Calculated properties

- Ba$_2$GeSe (#63): r2SCAN+rVV10 field gradient Vzz (Ge) -15.4 ×10²¹ V/m², field gradient's asymmetry (Ge) 0.59, quadrupole coupling size (Ge) 72.9 MHz, highest NQR line (Ge) 11.8 MHz, field gradient Vzz (Se) 2.11 ×10²¹ V/m², field gradient's asymmetry (Se) 0.18
- Co$_8$NbY$_3$ (#160): DFT (r2SCAN) energy of formation -0.02 eV per atom
- NpScO$_3$ (#62): r2SCAN+U electrons per atom (filled shells, O 2p) 4.9, band centre from the valence band top (filled shells, O 2p) -4.21 eV
- AgIO$_2$F$_2$ (#63): r2SCAN+rVV10 electron mass (along c) 0.86 m_e, electron mass (along a) 1.1 m_e, electron mass (along b) 2.0 m_e